the reaction Ir(EtCp)(cod)* → Ir(cyclo[CCH2CH2CHCHCH2CH2CH])(EtCp)* + H* on Ir(211) precovered with 7.7 O per nm², 1.82 nm² cell, cod: 1,5-cyclooctadiene by RPBE//rev-vdW-DF2 (remark: the barrier may be too high, as the path starts above the reactants' lowest state; any barrier to entering the layer is left out) → energy of the transition state relative to the gas-phase reactant 2.40 eV